Calculated properties

formula, symmetry, case, measured, method, remark, result
dissociative electron capture by gaseous CClBr3 to give CBr3⁻ and atomic chlorine, -, -, -, PBE0-D3(BJ)//ωB97X-D3(BJ), not checked against measurements, 0 K thermochemical threshold energy 0.64 eV
low-density amorphous InGaZnO4 (5.53 g/cm³), -, "O atom (bonded to 2 Ga and 1 Zn; 3.27 Å from the defect) at an O vacancy (charge +2; the missing O was bonded to 1 In and 2 Ga; nearest metals In at 2.1 Å, Ga at 2.6 Å, Ga at 2.6 Å, In at 3.3 Å and Zn at 3.4 Å)", -, DFT-r2SCAN, such values missed their lab check; a learned potential made the glass, oxygen-17 quadrupolar coupling C_Q 6.06 MHz; quadrupolar asymmetry 0.14
Cu(111) (clean surface), -, "reaction MoO2Cl2 → MoO2Cl* + Cl* at a full inhibitor layer of pyridine (bound by pyridine → C5H4N* + ½ H2; 4.7 per nm²), less one molecule per cell,, cell footprint 1.48 nm², gas pressure set to 10 Pa", -, transition-state theory on rev-vdW-DF2//r2SCAN+rVV10, "not checked against measurements; the inhibitors move aside, over an unknown barrier; with estimated vibrations", "Arrhenius activation energy of the reaction from the adsorbed state at 400 °C 0.43 eV; log k (base 10, k in s⁻¹) for the surface reaction from the adsorbed state at 400 °C 10.0; log10 kr (reverse reaction, kr in s⁻¹) at 400 °C 7.9; log10 of the forward rate per site in s⁻¹ at 400 °C, ignoring the reverse reaction 4.0"
COOH on the Al-terminated (110) surface of Al3Ta, -, -, -, rev-vdW-DF2, -, "net Bader charge of the adsorbate -0.95 e; adsorbate-induced work function change, one adsorbate per 1.4 nm² -0.22 eV; harmonic ν_max of the adsorbate 3454 1/cm"
symmetric W(110)/a-HfO2/W(110) capacitor structure, -, at interface 2, -, LAK, one small model of the interface; the same calculation in HSE06 failed its lab check, barrier for electron emission from the metal Fermi level to the oxide conduction band edge 1.19 eV
the aqueous cleavage of the Si-C bond of Si(OH)3-CH2SiH3 (a cluster model of SiC or SiCO) by OH⁻, -, "6 further explicit waters, etchant at 1 mol/L, associative path", -, ωB97M-V/C-PCM//B3LYP-D4, "this method missed its lab check; B3LYP-D4 and ωB97M-V disagree, so the saddle may be misplaced", "ΔG‡(25 °C, largest rise from reactants or any earlier minimum) 109.0 kJ/mol; log10 of the per-bond transition state theory rate in s⁻¹ at 25 °C in 1 M etchant -6.3"
Cl substituting for Al at the (101)[010] symmetric tilt grain boundary in θ-CuAl2, -, "substituting on the most compressed Al site, one solute atom per 0.92 nm²", -, DFT-r2SCAN, not checked against measurements; a lower structure of the clean boundary exists; the solute relaxes over 1 Å off that site, E_seg relative to a substitutional site in bulk CuAl2 (negative if bound) -0.43 eV
the gas-phase dissociative electron attachment e⁻ + TiF4(NCMe) → TiF3(NCMe) + F⁻, -, NCMe: acetonitrile, -, ωB97M-V//ωB97X-D3(BJ), not checked against measurements, 0 K thermochemical threshold energy 1.90 eV
Y-substituted polar orthorhombic Hf0.5Zr0.5O2 with Y on 6.25% of cation sites and 1.56% of the O sites vacant to compensate it, -, "(001) film, 0% biaxial strain, Hf15Zr15Y2O63 SQS cell, single domain, axis 1 = long axis, axis 3 ∥ P (fluorite reference)", -, DFT (LDA), not checked against measurements, "clamped-film piezoelectric coefficient d33,f along the film normal -4.02 pm/V"
"tetragonal ZrO2:Ce (P42/nmc, Ce at 18.8% of cations)", -, "0 GPa, Zr26Ce6O64 quasirandom supercell, single configuration", -, r2SCAN+rVV10, -, "Z*(Ce), mean 5.46 e; Z*(Zr), mean 5.54 e; Z*(O), mean -2.76 e"
reaction BI* + H* → HI* + B* on Mo(321), -, -, -, RPBE//rev-vdW-DF2, "only an estimate, as no saddle converged; the top lies below the separated reactants or products", transition-state energy relative to the separately adsorbed reactants 0.59 eV
decomposition of adsorbed Ir(CH2CHCH2)(CH2CHCH) to adsorbed Ir(CH2CHCH2) and adsorbed CH2CHCH on the Ir(211) surface, -, -, -, rev-vdW-DF2, this method missed its lab check, activation energy from the adsorbed reactant 0.50 eV
"thermal ALD of IrAl on Al/Ir-terminated IrAl(110) from IrCp(CO)2, then Al(CH3CH(CH2)CH3)3", -, "doses: 10 Pa for 2 s then 100 Pa for 10 s, with 5 s purges", -, a mean-field microkinetic model on optB88-vdW//rev-vdW-DF2 (worse than guessing on published processes), "this model missed its lab check; the model has no sink for the precursor's carbon, so any that stays limits growth; no growth of IrAl, with solid C favoured; that may be false, as this functional puts deposition too far uphill; not yet steady", net number of Al atoms deposited per unit area per cycle at 300 °C 0.00 atoms/nm²; net number of Ir atoms deposited per unit area per cycle at 300 °C 0.00 atoms/nm²
CoSi, P213, "(301) surface, outer planes as cut: Co/Co/Co/Si at depths of 0.0/0.1/0.3/0.6 Å", CoSi (P213): work function 4.87 eV (polycrystal), r2SCAN+rVV10//rev-vdW-DF2, not checked against measurements, electron work function 4.5 eV
"hexagonal AlN (layered, sheets fixed flat) with an average Sc cation-site occupancy of 50% and the dopants in successively filled adjacent layers perpendicular to c", -, "Al24Sc24N48 periodic cell, no epitaxial constraint, relaxed lattice", -, r2SCAN+rVV10, not checked against measurements, ΔE relative to wurtzite -32.8 meV per formula unit
Si3N4 glass, -, "reaction Si-N + H2 → Si-H + H-N of one molecule with one Si-N bond, for one representative 1.74 Å Si–N bond, attacked Si coordinated by 4 N, leaving N by 3 Si, at 93° and 145° to the breaking bond", -, r2SCAN on r2SCAN+rVV10 geometries, the same calculation in r2SCAN+rVV10 missed its lab check on reaction energies; a learned potential made the glass; the attacked bond doesn't fully break, energy of the product minus that of the free molecule plus the empty glass 1.24 eV